{"formula": "amorphous Al2O3 with 7.2 OH/nm²", "case": "reaction O-H* + MoCl5 → O-MoCl4* + HCl at a full inhibitor layer of butylphosphonic acid (bound by BuPO3H2 + OH* → PC4H10O3* + H2O; 5.4 per nm²), less one molecule per cell,, 1.11 nm² cell", "xc": "HSE06-D3(BJ)//r2SCAN+rVV10", "remark": "not checked against measurements; one patch of a glass that a learned potential made; the reference layer relaxed to a lower form; the slab has a lower form", "reaction energy (from the separated reactants to the separated products) [eV]": -0.17}
{"formula": "bare Ir(111)", "case": "reaction SiMe3(NMe2) → SiMe3* + NMe2* (SiMe3(NMe2) = (dimethylamino)trimethylsilane), 1.02 nm² cell", "xc": "r2SCAN+rVV10", "remark": "not checked against measurements; a structure isn't fully relaxed", "reaction energy (from the separated reactants to the adsorbed products, with the surface annealed) [eV]": -1.80}
{"formula": "clean Mo(110)", "case": "reaction Hf(NMe2)4 → Hf(NMe2)3* + NMe2* (Hf(NMe2)4 = tetrakis(dimethylamido)hafnium) at a full inhibitor layer of ethanol (bound by EtOH → C2H5O* + ½ H2; 5.9 per nm²), less one molecule per cell,, 1.54 nm² cell", "xc": "r2SCAN+rVV10", "remark": "not checked against measurements; a product has no bond to the surface, and might desorb; the inhibitors move aside, over an unknown barrier; the reference layer relaxed to a lower form", "reaction energy (from the separated reactants to the adsorbed products) [eV]": 1.18}
{"formula": "scission of surface-bound Ru(PF3)5 into surface-bound Ru(PF3)4 and PF3 on Ru(0001) predosed with O to 7.5 atoms/nm²", "case": "1.59 nm² cell", "xc": "RPBE//rev-vdW-DF2", "remark": "this method puts whole depositions too far uphill; an adsorbed state may be short-lived", "reaction energy (each species adsorbed separately) [eV]": 0.69}